We ran r2SCAN on HfCoSi2 (Immm, No. 71) and found that its R at λ = 450 nm is 47 %, its R at λ = 550 nm is 48 %, its R at λ = 633 nm is 45 % and its R at λ = 650 nm is 44 %.
We ran r2SCAN on Mg4PtAg3 (P4/mmm, No. 123) and found that its R at λ = 450 nm is 74 %, its R at λ = 550 nm is 76 %, its R at λ = 633 nm is 78 % and its R at λ = 650 nm is 78 %.
When Nb2VMo8 (P1, No. 1) is calculated with r2SCAN, the R at λ = 450 nm is 59 %, the R at λ = 550 nm is 60 %, the R at λ = 633 nm is 61 % and the R at λ = 650 nm is 62 %.
When Ba2InBi2 (Cmc2_1, No. 36) is calculated with r2SCAN+rVV10, the R at λ = 450 nm is 44 %, the R at λ = 550 nm is 40 %, the R at λ = 633 nm is 38 % and the R at λ = 650 nm is 37 %.